{"formula": "K3AgCl6 (potassium silver chloride)", "sg": "P2_1/c, no. 14", "xc": "HSEsol", "calculated smallest direct band-gap energy E_g,dir [eV]": 1.55, "density ρ [g/cm3]": 2.52, "energy relative to competing phases [meV/atom]": 64}
{"formula": "Dy3AgC", "sg": "Pm-3m", "xc": "r2SCAN+rVV10", "remark": "4f moments left out", "magnetic moment per atom [μB/atom]": 0.13}
{"formula": "intermetallic Zr2Mn2TlAl", "sg": "Cmcm, no. 63", "xc": "DFT (r2SCAN)", "density ρ [g/cm3]": 7.79, "energy relative to competing phases [meV/atom]": 37, "cohesive energy per atom [eV atom⁻¹]": 4.17, "Fermi-level density of states [per eV per atom]": 0.47}
{"formula": "SrCd2TeO6", "sg": "Pc, no. 7", "xc": "r2SCAN+rVV10", "cell volume per atom [Å3/atom]": 13.0}